formula  symmetry  case  method  remark  surface energy [J/m2]
K16Hg5Te8  P4/mmm  (201) slab  r2SCAN+rVV10  may be polar  0.32
Ta3Au4  P4/nmm  (001) surface  r2SCAN  -  1.14
B2 ScRh  -  (221) slab  r2SCAN  -  2.01
Ruddlesden-Popper Sr2ZrO4  I4/mmm  (110) surface  r2SCAN  -  0.96
ScHf  P-6m2  (11-20) surface  r2SCAN  -  1.63
Sc2Co3Al9  C2/c  (110) slab, no spin  r2SCAN  -  1.91
CdSb2O6  P-31m  (0001) slab  r2SCAN  -  0.74
Ba3GeI2  C2/m  (001) slab  r2SCAN  may be polar  0.47
(CO2)(SO2F2)  P42cm  (113) slab  r2SCAN+rVV10  -  0.12
LiMgAlNb6O11  P21/m  (100) slab  r2SCAN  -  1.50
AgNi4O8  I4/m  (100) surface  r2SCAN  -  0.94
LiTl3Ag2Mg2Hg2S10  C222  (501) slab  r2SCAN  -  0.42
PbCu16Cd8Si7Te8S24  Cm  (11-2) slab  r2SCAN  may be polar  0.42
CuHgZnAlTe4  I-4  (100) slab  r2SCAN+rVV10  -  0.57
ScHfFe4  P63mc  (0001) slab  r2SCAN  -  2.23
Pd5Pb3  C2/c  (30-1) slab  r2SCAN  -  0.82
K3In2AlTe6  I4/mcm  (213) slab  r2SCAN+rVV10  -  0.37
LuBiO4  P2/c  (11-1) slab  r2SCAN  -  0.96
TiTa3Si2  P21/m  (20-1) slab  r2SCAN  -  2.74
ordered Na0.5Li1.5CdIn2S5  P21  (001) slab  r2SCAN+rVV10  -  0.54
orthorhombic SrHfO3  Pnma  (101) slab  r2SCAN+rVV10  -  1.52
Li2SrCaMgSiN4  P21/m  (101) slab  r2SCAN  -  0.83
ZnScZr2N2  P63/mmc  (10-11) slab  r2SCAN  -  1.65
ZrInAl2  P4/mmm  (101) surface  r2SCAN  -  1.03